DFT results

Sn2GeSi3N8 in C2/m, aluminum substituting for silicon (AlSi) (6-fold site), substitution level 1/6 / HSE (remark: doubtful: it includes the strain energy of another functional's geometry) / ΔE_sub: 0.63 eV
magnesium chromate in C2/m, nitrogen substituting for oxygen (NO) (site 3 of 5), substitution level 1/32 / GGA-PBEsol / ΔE_sub: 4.80 eV
delafossite AgInO2 in R-3m, Bi substituting for Ag, 1 in 7 / DFT-LDA (remark: doubtful: it includes the strain energy of another functional's geometry) / ΔE_sub: 0.29 eV
L12 Pd3Sn, rhodium substituting for palladium (RhPd), substitution level 1/24 / r²SCAN (remark: doubtful) / ΔE_sub: 0.59 eV
CuRhGe in P-62m, aluminum substituting for germanium (AlGe) (next to 6 Cu and 3 Rh), substitution level 1/9 / PET-MAD-S 1.6 (machine-learned potential) (remark: doubtful: it relaxed to a cell whose proportions differ from the given one's by over 8%) / ΔE_sub: -0.64 eV
RuIr2Si2 in P-3m1, gold substituting for iridium (AuIr), substitution level 1/12 / r²SCAN / ΔE_sub: 0.88 eV
MgYRh in Pnma, silver substituting for magnesium (AgMg), substitution level 1/8 / optB88-vdW (remark: doubtful: it includes the strain energy of another functional's geometry) / ΔE_sub: 0.07 eV
Mo3S4 in R-3, F substituting for S (4-fold site), 1 in 16 / SCAN+rVV10 (remark: doubtful: it includes the strain energy of another functional's geometry) / ΔE_sub: -1.15 eV
infinite-layer CaCuO2, tin substituting for copper (SnCu), substitution level 1/8 / r²SCAN+rVV10 (remark: doubtful) / ΔE_sub: -0.26 eV
In8P3As5 in P3m1, aluminum substituting for indium (AlIn) (site 3 of 8), substitution level 1/24 / r²SCAN / ΔE_sub: -0.49 eV
La2Se3 in P21/m, Te substituting for Se (4-fold site), 1 in 24 / r²SCAN+rVV10 / ΔE_sub: 0.96 eV
HfPd6Al in P4/mmm, Ag substituting for Pd (next to 4 Hf and 8 Pd), 1 in 24 / GGA-PBEsol / ΔE_sub: 0.72 eV